Crystal	System	Functional	Remark	Result
free-standing TiO<sub>2</sub> in the rutile structure (P42/mnm, (101) slab, thickness = 10 cation layers)	unpassivated	one-shot HSE06 on r2SCAN+rVV10 orbitals and geometries	not checked against measurements; one-shot gaps come out too wide in this compound; the k-mesh can miss a band edge	depth of the conduction band minimum below the vacuum level, averaged over both faces 3.71 eV; computed energy gap (counting any surface states) 3.91 eV
unsupported (001) nanosheet comprising 6 cationic layers of t-ZrO<sub>2</sub> (P42/nmc)	3.6 × 3.6 × 5.2 Å cell setting, surface peroxide formed by adding 2 O per face per 26 Å² cell	one-shot HSE06 on r2SCAN+rVV10 orbitals and geometries	not checked against measurements; the k-mesh can miss a band edge	E<sub>ea</sub> relative to the bulk conduction-band edge (mean of both sides) 3.25 eV
substrate-free HfO<sub>2</sub> film 8 cation layers thick, cut parallel to the (011) plane of the monoclinic P21/c crystal	surface loading of 3 HCl for every 37 Å² of each face	r2SCAN+rVV10	not checked against measurements; some molecules are loosely bound and turn easily; sensitive to the arrangement of H; the k-mesh can miss a band edge	E<sub>ea</sub> relative to the bulk conduction-band edge (mean of both sides) 4.22 eV
cubic MgO (100) slab model (rock salt, Fm-3m, 5 cation layers, no substrate)	unpassivated	one-shot HSE06 on r2SCAN+rVV10 orbitals and geometries	not checked against measurements; the k-mesh can miss a band edge	E<sub>ea</sub> relative to the bulk conduction-band edge (mean of both sides) -0.36 eV
isolated slab with 6 metal-atom layers built from bulk antipolar Pbca Hf<sub>0.5</sub>Zr<sub>0.5</sub>O<sub>2</sub> in the (100) orientation	indexing cell: 10.0 × 5.2 × 5.1 Å, cation order: alternating Hf/Zr planes, H<sub>2</sub>O coverage: 4 per 27 Å² cell on each face	r2SCAN+rVV10	not checked against measurements; some molecules are loosely bound and turn easily; sensitive to the arrangement of H; the k-mesh can miss a band edge	E<sub>ea</sub> relative to the bulk conduction-band edge (mean of both sides) 3.46 eV
free-standing SnO<sub>2</sub> in the rutile structure (P42/mnm, (001) slab, thickness = 5 cation layers)	unpassivated	one-shot HSE06 on r2SCAN+rVV10 orbitals and geometries	not checked against measurements; a one-shot gap may be too wide; the k-mesh can miss a band edge	E<sub>ea</sub> relative to the bulk conduction-band edge (mean of both sides) 4.74 eV
a free-standing (110) film of 6 cation layers cut from rock salt (Fm-3m) AlN	bare	HSE06 on r2SCAN+rVV10 geometries	not checked against measurements; the k-mesh can miss a band edge	E<sub>ea</sub> relative to the bulk conduction-band edge (mean of both sides) -0.14 eV
4-cation-layer free-standing (001) slab of α-PbO<sub>2</sub>-structured GeO<sub>2</sub> (Pbcn)	pristine surface, indexed using lattice parameters 4.3, 5.3 and 4.8 Å	one-shot HSE06 on r2SCAN+rVV10 orbitals and geometries	not checked against measurements; it may have no barrier to the lower form; only metastable; the k-mesh can miss a band edge	E<sub>ea</sub> relative to the bulk conduction-band edge (mean of both sides) 5.59 eV